Calculated properties

Formula  Symmetry  Case  Functional  Remark  Electron affinity [eV]
thortveitite-type Co₂As₂O₇(110) surface  -  9.9 Å thin film  HSE06  doubtful: the cells may differ in a second way, such as a distortion that only some of them made, so their differences needn't come from the stated change  4.16
La1 O4 V1(001) surface  I4₁/a  11.9 Å thin film  r2SCAN+D3(BJ)-ATM  -  3.71
Ag1 Lu1 Te2(100) surface  P4̄2₁m  13.7 Å thin film  PBEsol  -  4.56
S2 Y1(010) surface  C2/m  8.5 Å thin film  HISS+SOC  -  2.59